According to r2SCAN-D4//ωB97X-D3(BJ), the gas-phase ion-pair formation e⁻ + SnCl3I → SnCl3⁺ + I⁻ + e⁻ (remark: not checked against measurements) has a thermochemical threshold energy at 0 K of 8.11 eV.
According to transition-state theory on rev-vdW-DF2 on r2SCAN+rVV10 geometries, one Ar atom on suspended graphene with a hexagonal hexavacancy whose 6 edge carbons are substituted with O (remark: not checked against measurements; rough, by a factor of ten or more; no tunnelling) has a log10 of the rate of crossing the barrier through the sheet in s⁻¹ (per opening, from the gas at 1 bar, 25 °C) of -1.0 and a log10 of the rate of crossing the barrier through the sheet in s⁻¹ (per opening, from the gas at 1 bar, 400 °C) of 3.1.
According to rev-vdW-DF2, an ordered monolayer of the thiol C18H38S (R-SH → RS* + ½ H2, R = octadecyl) on bare Pt(111) (4.28 molecules per nm², 2 per cell) (remark: not checked against measurements) has a reaction energy per molecule (from the uncoated surface and the gas, negative if favourable) of -3.01 eV, a reaction energy per area (from the uncoated surface and the gas, negative if favourable) of -12.9 eV/nm² and a work function of the uncoated surface of 5.99 eV.
At the HSE06-D3(BJ)//r2SCAN+rVV10 level, the reaction O-H* + Ge2H6 → O-GeH2(GeH3)* + H2 on amorphous SiO<sub>2</sub> surface with an OH density of 4.1 nm⁻² (1.45 nm² supercell) (remark: not checked against measurements; one patch of a glass that a learned potential made; the slab has a lower form) shows a reaction energy (from the separated reactants to the adsorbed products) of -0.45 eV, a reaction energy (from the separated reactants to the separated products) of -0.41 eV and a desorption energy of the gaseous product of 0.04 eV.